DFT results

Crystal, Space group, Theory, Result
CeLi3Sb2, "P-3m1, no. 164", MGGAC, strong-absorption onset (α = 10 μm⁻¹) 1.532 eV; 589 nm reflectivity 37.83 %; index of refraction at 589 nm 3.731; extinction coefficient at 589 nm 1.273; index of refraction at 193 nm 1.892; extinction coefficient at 193 nm 2.358
La2S2Te, "P-3m1, no. 164", DFT-HSE06, calculated lowest direct bandgap 3.057 eV